compound, system, theory, remark, result
α-cristobalite SiO₂(101) surface with 4.9 single silanol groups per nm², "band of the skeletal bend at N bonded to two C, Hf and N (mixed with the skeletal bend at Hf bonded to two Cl, two N and two O; 2 modes per cell) at the reacting site after the step O-HfCl3* + Me2NNH2 → O-HfCl2(NHNMe2)* + HCl (earlier: HfCl4 binds at O-H and loses Cl as HCl), 1.6 nm² surface cell", r2SCAN+rVV10, not checked against measurements; the product may have lower forms, absolute IR intensity A per cell (E-field perpendicular to the surface) 11 km/mol
bare Si(001) slab with the (2×1) reconstruction, "band of the antisymmetric Sn-H stretch of SnH2 bonded to Ge (one mode per cell) at the reacting site after the step SnH4(g) → SnH3* + H* (at neighbouring atoms of two dimers in one row (bare Si and bare Ge)), 2.4 nm² surface cell", DFT (PBEsol), "not checked against measurements; the product may have lower forms; rough, from few k-points", IR intensity per cell summed over both in-plane directions 280 km/mol